Computed values

Calculations on Cl1 P1 Se1 (No. 160) with rev-vdW-DF2 yield a bulk modulus K of 33 GPa. With HSE06, we obtain for C1 Hf2 N3 Zr2 (No. 25) (on the lattice of Hf2Ti2CN3) a density of states within about 0.2 eV of the Fermi energy of 0.225 states/eV per atom. With optB88-vdW, we obtain for Ge1 O5 Y2 (No. 36) a theoretical band gap of 2.40 eV. With WC, we obtain for ZrNbMo (Imma) a density of states within about 0.2 eV of the Fermi energy of 1.055 states/eV per atom. Calculations on Al1 Ga1 N1 Sb1 (No. 9) with HSE06 yield a theoretical band gap of 1.14 eV. With SevenNet-0 (machine-learned potential), we obtain for Be1 Cd3 Se2 Te2 (No. 5) a V/N of 29.0 Å³ per atom. With PBEsol+DMFT, we obtain for ZrGa2-type TiAl2 (+6.75% shear strain between [100] and [001]) a largest paramagnetic-state d-shell local moment at long times of 0.134 Bohr magnetons, a maximum instantaneous local moment of a d shell of 1.650 Bohr magnetons and an effective mass enhancement of 1.153. With PBEsol, we obtain for Ag1 B1 Cu2 (No. 160) a lowest zone-center optical phonon frequency (negative if imaginary) of 69.06 cm^-1. Calculations on Ge1 Zn2 Zr1 (No. 139) with HSEsol yield a theoretical band gap of 0.00 eV. With HSE06+D3(BJ), we obtain for Hf1 Sn1 Te4 (No. 156) a bulk modulus K of 34 GPa. Calculations on Ag2 Ca1 Si2 (No. 139) with HSE06 yield a density of states within about 0.2 eV of the Fermi energy of 0.252 states/eV per atom. Calculations on S5 Se5 Sn2 Ti3 (No. 156) (at 6 GPa) with r2SCAN+SOC yield a density of states within about 0.4 eV of the Fermi energy of 0.229 states/eV per atom.